When amorphous Zn49Si30In11W10 oxide is calculated with r²SCAN+rVV10 (remark: a learned potential made the glass), the density is 4.884 g/cm³, the Young's modulus is 73.5 GPa, the mean coordination of the cations is 4.42, the mean bond length is 1.895 Å and the formation energy is -2.19 eV/atom.
When a-Ag₂₄Ge₁₉S₅₇ is calculated with r²SCAN+rVV10 (remark: a learned potential made the glass), the density is 4.348 g/cm³, the Young's modulus is 32.5 GPa, the mean coordination is 3.61, the mean bond length is 2.456 Å and the formation energy is -0.179 eV/atom.
When a-Hf₀.₇Si₀.₃O₀.₈N₀.₈ is calculated with r²SCAN+rVV10 (remark: a learned potential made the glass), the density is 8.046 g/cm³, the Young's modulus is 155 GPa, the mean coordination of the cations is 5.33, the mean bond length is 2.040 Å and the formation energy is -2.45 eV/atom.
When Ca₇₀Zr₂₀Cu₅La₅ metallic glass is calculated with r2SCAN meta-GGA (remark: a learned potential made the glass), the density is 2.504 g/cm³, the mean coordination is 12.2, the mean bond length is 3.728 Å and the formation energy is 0.139 eV/atom.